DFT results

We ran r2SCAN meta-GGA on hexagonal RhIrZn4Si2 (P-6m2, #187) and found that its reflectance (450 nm) is 43 %, its reflectance (550 nm) is 40 %, its reflectance (633 nm) is 46 % and its reflectance (650 nm) is 46 %.

When monoclinic Y4RuIn2 (C2/m, #12) is calculated with r2SCAN meta-GGA, the reflectance (450 nm) is 50 %, the reflectance (550 nm) is 53 %, the reflectance (633 nm) is 53 % and the reflectance (650 nm) is 53 %.

We ran r2SCAN meta-GGA on tetragonal Sr2Ir3PtGa4 (P-4m2, #115) and found that its reflectance (450 nm) is 53 %, its reflectance (550 nm) is 59 %, its reflectance (633 nm) is 59 % and its reflectance (650 nm) is 59 %.

When orthorhombic LaPdSn4 (Cmcm, #63) is calculated with r2SCAN meta-GGA, the reflectance (450 nm) is 60 %, the reflectance (550 nm) is 65 %, the reflectance (633 nm) is 65 % and the reflectance (650 nm) is 65 %.

When La4GaCBi (Cmcm) is calculated with r2SCAN meta-GGA, the reflectance (450 nm) is 42 %, the reflectance (550 nm) is 44 %, the reflectance (633 nm) is 45 % and the reflectance (650 nm) is 45 %.

When hexagonal Nb3CoAl3Si2 (P-62m, #189) is calculated with r2SCAN meta-GGA, the reflectance (450 nm) is 45 %, the reflectance (550 nm) is 57 %, the reflectance (633 nm) is 65 % and the reflectance (650 nm) is 64 %.

We ran r2SCAN+rVV10 on tetragonal Y5Bi4As (I4/mmm, #139) and found that its reflectance (450 nm) is 40 %, its reflectance (550 nm) is 41 %, its reflectance (633 nm) is 40 % and its reflectance (650 nm) is 40 %.

We ran r2SCAN meta-GGA on monoclinic Hf3Pd2Ga4 (C2/m, #12) and found that its reflectance (450 nm) is 46 %, its reflectance (550 nm) is 49 %, its reflectance (633 nm) is 51 % and its reflectance (650 nm) is 52 %.

We ran r2SCAN meta-GGA on monoclinic Zn6Ga5Al (C2/m, #12) and found that its reflectance (450 nm) is 85 %, its reflectance (550 nm) is 80 %, its reflectance (633 nm) is 79 % and its reflectance (650 nm) is 79 %.

We ran r2SCAN meta-GGA on D019 trinickel aluminide and found that its reflectance (450 nm) is 59 %, its reflectance (550 nm) is 65 %, its reflectance (633 nm) is 68 % and its reflectance (650 nm) is 69 %.

We ran r2SCAN meta-GGA on monoclinic Au2Zn8Sn (C2/m, #12) and found that its reflectance (450 nm) is 86 %, its reflectance (550 nm) is 88 %, its reflectance (633 nm) is 88 % and its reflectance (650 nm) is 88 %.

We ran r2SCAN meta-GGA on rhombohedral CaNi4P2 (R-3m, #166) and found that its reflectance (450 nm) is 45 %, its reflectance (550 nm) is 50 %, its reflectance (633 nm) is 56 % and its reflectance (650 nm) is 56 %.

We ran r2SCAN+rVV10 on monoclinic KGe2Cl6 (C2/m, #12) and found that its reflectance (450 nm) is 17 %, its reflectance (550 nm) is 37 %, its reflectance (633 nm) is 38 % and its reflectance (650 nm) is 38 %.

When monoclinic Y6Ge2AsTe3 (C2/m, #12) is calculated with r2SCAN+rVV10, the reflectance (450 nm) is 33 %, the reflectance (550 nm) is 34 %, the reflectance (633 nm) is 36 % and the reflectance (650 nm) is 36 %.

When monoclinic Mg8PdAu2 (C2/m, #12) is calculated with r2SCAN meta-GGA, the reflectance (450 nm) is 72 %, the reflectance (550 nm) is 77 %, the reflectance (633 nm) is 74 % and the reflectance (650 nm) is 73 %.

When monoclinic Mg5Zn4 (C2/m, #12) is calculated with r2SCAN meta-GGA, the reflectance (450 nm) is 83 %, the reflectance (550 nm) is 80 %, the reflectance (633 nm) is 77 % and the reflectance (650 nm) is 77 %.

When tetragonal ScZr2AuN (P4/mmm, #123) is calculated with r2SCAN meta-GGA, the reflectance (450 nm) is 58 %, the reflectance (550 nm) is 49 %, the reflectance (633 nm) is 51 % and the reflectance (650 nm) is 50 %.

We ran r2SCAN meta-GGA on hexagonal LaNiPdAl (P63mc, #186) and found that its reflectance (450 nm) is 51 %, its reflectance (550 nm) is 58 %, its reflectance (633 nm) is 51 % and its reflectance (650 nm) is 50 %.

We ran r2SCAN meta-GGA on trigonal K3LiZn2F9 (P-3m1, #164) and found that its reflectance (450 nm) is 1 %, its reflectance (550 nm) is 1 %, its reflectance (633 nm) is 0.0 % and its reflectance (650 nm) is 1 %.

We ran r2SCAN meta-GGA on tetragonal KNa2Hg4 (I4/mmm, #139) and found that its reflectance (450 nm) is 36 %, its reflectance (550 nm) is 15 %, its reflectance (633 nm) is 54 % and its reflectance (650 nm) is 57 %.

We ran r2SCAN meta-GGA on tetragonal YbOs2Si2 (I4/mmm, #139) and found that its reflectance (450 nm) is 35 %, its reflectance (550 nm) is 37 %, its reflectance (633 nm) is 44 % and its reflectance (650 nm) is 44 %.

We ran r2SCAN meta-GGA on Sc5Rh6Al (Immm) and found that its reflectance (450 nm) is 32 %, its reflectance (550 nm) is 44 %, its reflectance (633 nm) is 55 % and its reflectance (650 nm) is 57 %.

We ran r2SCAN meta-GGA on tetragonal Sc2TaFe (P4mm, #99) and found that its reflectance (450 nm) is 50 %, its reflectance (550 nm) is 47 %, its reflectance (633 nm) is 51 % and its reflectance (650 nm) is 53 %.

We ran r2SCAN meta-GGA on orthorhombic Ba2CuSi (Amm2, #38) and found that its reflectance (450 nm) is 45 %, its reflectance (550 nm) is 44 %, its reflectance (633 nm) is 44 % and its reflectance (650 nm) is 45 %.